DFT (LDA) run on Ir3 Rh3 Ta2 V1 Zn3 (space group Imm2) (remark: doubtful: it includes the strain energy of another functional's geometry) finished: formation enthalpy = -0.55 eV atom⁻¹
PET-MAD-S 1.6+D3(BJ) (machine-learned potential) run on Ag2 Cd1 S4 Zr1 (space group I-42m) finished: formation enthalpy = -0.88 eV atom⁻¹